Computed values

otherwise bare GaN(112̄0) surface, reaction NH3(g) + Cl* → NH2* + HCl(g) (exchange with a surface group; the molecule's H atom bonds to the surface group's Cl atom, and the rest of the molecule stays on the surface) at a surface Ga atom, a neighbouring N is H-terminated, 1.14 nm² supercell by r²SCAN+rVV10 (remark: not checked against measurements) => adsorption energy before reaction (negative if bound) -2.00 eV, reaction energy (from the separated reactants to the separated products) 0.94 eV
(111) surface of SrF₂, reaction Sr* + 2 F* + HCOOH(g) → Sr vacancy + SrF(HCOO)(g) + HF(g) at a top Sr atom (originally bonded to 7 F), 1.29 nm² surface cell by RPBE//r²SCAN+rVV10 (remark: r2SCAN+rVV10 missed its lab check on which materials etch) => overall reaction energy per atom removed 4.77 eV
PH₃ on Al-terminated NiAl(100) by optB88-vdW//rev-vdW-DF2 (remark: the same calculation in rev-vdW-DF2 missed its lab check) => adsorption energy (negative if bound) -0.88 eV
niobium mononitride (NbN) (space group P6̄m2), beryllium diffusion via vacancies, Nb sublattice, paired with V_Nb, rich limits at the elemental references or the onset of spontaneous vacancy formation, other compounds not considered by PBEsol on r²SCAN geometries (remark: the same calculation in r2SCAN missed its lab check; diffusion in real samples may be far faster) => activation energy of diffusion with equilibrium vacancies (Nb-rich) 5.25 eV, activation energy of diffusion with equilibrium vacancies (N-rich) 2.59 eV
Zn3 cluster on Mo(110), most stable structure that is 3D or stands on the surface by r²SCAN+rVV10 => shortest Zn-Zn distance within the cluster 2.50 Å, shortest distance to a surface Mo atom 2.58 Å, net Bader charge on the cluster -0.23 e, net Hirshfeld spin moment on the cluster 0.0 μB, adhesion energy against the free cluster frozen in this shape (positive if bound) 4.47 eV
A-type lanthana, Zr_La-N_O complex, charge-state-specific ground-state geometry by HSE06 (remark: it may have changed its form; not checked against measurements) => change in formation energy at +2% biaxial strain in the (001) plane (charge -2, Fermi level at the valence band top) -326 meV
F adsorbed on clean Cu(100), coverage 23.7 nm⁻², 1.01 nm² surface cell by r²SCAN+rVV10 (remark: a rebuilt layer, which a real surface needn't reach; this method missed its lab check on level shifts) => work function 6.37 eV, change in work function from the unmodified surface 1.78 eV
amorphous Ga2O3, O atom (bonded to 3 Ga; 2.48 Å from the defect) at interstitial H (charge +1; as a hydroxyl; nearest metals Ga at 2.3 Å, Ga at 2.6 Å, Ga at 2.7 Å, Ga at 2.7 Å and Ga at 2.9 Å) by r²SCAN (remark: such values missed their lab check; a learned potential made the glass) => quadrupole coupling C_Q of ¹⁷O 4.54 MHz, field-gradient asymmetry η 0.76
the gas-phase silylation Ni(dmap)2 + SiH2Cl2 → Ni(SiHCl2)(dmap) + Hdmap, Hdmap: 1-dimethylamino-2-propanol, dmap: 1-dimethylamino-2-propoxide by transition-state theory with Eckart tunneling on ωB97M-V//ωB97X-D3(BJ) (ωB97X-V for some structures) (remark: not checked against measurements; needs a change of spin, so may be far slower; another path, which needs no crossing of spins, may set the rate) => log10 of the rate constant in cm³ molecule⁻¹ s⁻¹ (100 °C, triplet path, high-pressure limit) -23.1, log10 of the rate constant in cm³ molecule⁻¹ s⁻¹ (200 °C, triplet path, high-pressure limit) -20.6, log10 of the rate constant in cm³ molecule⁻¹ s⁻¹ (300 °C, triplet path, high-pressure limit) -19.5, log10 of the rate constant in cm³ molecule⁻¹ s⁻¹ (400 °C, triplet path, high-pressure limit) -18.8
CH₃OH* → CH₃* + OH* step on acac-precovered Ir(211) (1.6 acac nm⁻²), 1.82 nm² cell, acac: acetylacetonate by RPBE//rev-vdW-DF2 (remark: the layer has a lower arrangement that the search missed; the barrier may be too high, as the path starts above the reactants' lowest state; the search may have missed a lower arrangement of the layer) => activation barrier from the adsorbed reactant 1.61 eV, reverse activation barrier from the separately adsorbed products 2.50 eV, energy of the transition state relative to the gas-phase reactant 1.37 eV
a-Ga-Zn-O (cation ratio Ga:Zn = 1:5), O atom (bonded to 1 Ga and 3 Zn; 2.77 Å from the defect) at an O vacancy holding two H (charge 0; as two H on metals; the missing O was bonded to 1 Ga and 3 Zn; nearest metals Zn at 1.6 Å, Ga at 2.0 Å, Zn at 2.2 Å, Zn at 2.3 Å and Ga at 3.3 Å) by r²SCAN (remark: such values missed their lab check; a learned potential made the glass) => quadrupole coupling C_Q of ¹⁷O 3.01 MHz, field-gradient asymmetry η 0.41
amorphous In-Ga oxide (In:Ga = 1:2), Ga atom (bonded to 4 O and 1 H; to 5 O without the defect; 1.87 Å from the defect) at an O vacancy holding one H (charge +1; as H on metal; the missing O was bonded to 1 In and 3 Ga; nearest metals Ga at 1.9 Å, Ga at 1.9 Å, Ga at 2.2 Å, In at 2.3 Å and Ga at 3.4 Å) by HSE06 on r²SCAN geometries (remark: such values missed their lab check; a learned potential made the glass) => quadrupole coupling C_Q of ⁷¹Ga -17.7 MHz